First-principles data

Q: What does r2SCAN meta-GGA give for RbMoO2(AsO4) (#70)?
A: The pressure coefficient of the band gap dE_g/dP is 45.2 meV/GPa, the calculated volumetric deformation potential of the energy gap is -1.69 eV, the calculated volume deformation potential of the minimum direct band gap is -1.69 eV and the B is 37.5 GPa.

Q: What does r2SCAN meta-GGA give for YAgTe2O8 (#82)?
A: The Eg (r2SCAN, no SOC) is 0.90 eV.

Task: estimate the r²SCAN shifted to the HSE06 gap result for strontium pyrosulfate (#2).
Answer: long-wavelength refractive index 1.46, optical dielectric constant 2.14, index of refraction n for 589 nm light 1.47, long-wavelength birefringence 0.013, refractive-index anisotropy at 589 nm 0.013 and νd 75

Q: What does r²SCAN+rVV10 give for Na2Ag2CdBr6 (C2/m)?
A: The calculated direct gap Eg^dir is 2.64 eV.